Computed values

Fe3Al5 (P4/mmm), (110) surface, 10.4 Å film by r2SCAN (remark: doubtful) → density of states N(E) averaged over approximately E_F ± 0.2 eV 0.317 states/eV per atom, spin polarization P close to the Fermi level -46.30 %, max. atomic spin moment m_s 2.259 μ_B
Lu3ScHfN4 (Cm) by PBEsol → enthalpy of formation -1.75 eV per atom
ordered GaSe0.75S0.25 (Pmc21), Br substituting for Se (Br_Se) (site 3 of 3), 1 in 12 by PET-OMAD-S+D3(BJ) (machine-learned potential) → ΔE_sub 0.35 eV
ZrMn6AlIn4Sn (P-6m2) by r2SCAN → enthalpy of formation -0.13 eV per atom
Ta2Nb2Ru (110) surface (I4/mmm), 6.8 Å film by r2SCAN → average nearest-neighbor distance ⟨d_NN⟩ 2.687 Å, z_max − z_min of the slab's atomic positions 4.682 Å, minimum atomic pair distance r_min 2.596 Å
SrFeB (P4/nmm), Na substituting for Sr, 1 in 8 by PBEsol → density of states N(E) averaged over approximately E_F ± 0.4 eV 0.767 states/eV per atom, spin polarization P close to the Fermi level -27.36 %, cell spin magnetic moment 6.113 μ_B, max. atomic spin moment m_s 0.742 μ_B
Ta2InSe2S2 (100) surface (Imm2), 8.5 Å film by r2SCAN → specific surface energy 0.95 J/m^2
Ta3Zn2N (P4132), (001) surface, 5.2 Å film by r2SCAN → average nearest-neighbor distance ⟨d_NN⟩ 2.216 Å, z_max − z_min of the slab's atomic positions 4.441 Å, minimum atomic pair distance r_min 1.971 Å
Mg8LaAg4 (I4/mmm), Pb substituting for Ag (Pb_Ag), 25% Pb by PBEsol → density of states N(E) averaged over approximately E_F ± 0.4 eV 0.427 states/eV per atom
Zn3NiO4 (Cmmm) by HSE06 (remark: not the ground state) → G_H 81.58 GPa, E_VRH 214.6 GPa, max. atomic spin moment m_s 1.737 μ_B, Poisson's ratio (Hill) 0.315, polycrystalline longitudinal sound velocity 6.626 km/s, polycrystalline transverse sound velocity 3.441 km/s
TaCoTe2 (P21/c), sheet, 2 layers by r²SCAN+rVV10 → density of states N(E) averaged over approximately E_F ± 0.2 eV 0.454 states/eV per atom
K3WS4 (001) surface (I-43m), 11.4 Å film by PBEsol → specific surface energy 0.23 J/m^2